Calculated properties

At the HSE03 level, tetragonal TiZnPb2 (P4/mmm) shows a volume of 22.1 Å³/atom.